GFN1-xTB (tight binding) gives ordered WS0.75Se1.25 in P3m1 (biaxially strained by +2.4% in the (0001) plane, cell otherwise fixed) (remark: doubtful: it relaxed to a cell whose proportions differ from the given one's by over 8%; without LO-TO splitting) a top optical phonon of 405 cm⁻¹. rigid-ion Morse (force field) predicts that ordered Si0.5Ge0.5O2 in P1 (remark: doubtful) has a volume of 13 Å³ per atom. PET-OMAD-S (machine-learned potential) gives CdIn2PbAs4 in I-42m a shear modulus (Hill average) of 23.20 GPa, a Young's modulus (Hill average) of 60.22 GPa, an elastic constant C11 of 69.38 GPa, an elastic constant C12 of 39.64 GPa, an elastic constant C13 of 39.73 GPa and an elastic constant C33 of 69.87 GPa. HSE06+D3(BJ) predicts that HfTiSe2Te2 in P3m1 has an elastic constant C33 of 64.54 GPa, an elastic constant C44 of 24.19 GPa and a Poisson's ratio (Hill average) of 0.191. PBEsol predicts that Sc4SbGaN2 in P-6m2 has a density of 5.213 g/cm³, a mean distance to the nearest neighbour of 2.401 Å, a lattice constant a of 3.247 Å, a lattice constant c of 13.93 Å and a mean distance from the Sb site to its 12 nearest neighbours of 3.125 Å. LAK predicts that Ba3Mg3AsN2H3 in R3 has a theoretical smallest direct gap of 1.750 eV. r²SCAN+D3(BJ)-ATM predicts that SnGeSiO6 in P312 ((0001) biaxial strain, ε = -4.5%) (remark: without LO-TO splitting) has a top optical phonon of 852 cm⁻¹. PET-OMAD-S (machine-learned potential) gives InAl2P2Sb in Cm an elastic Debye temperature of 324.0 K.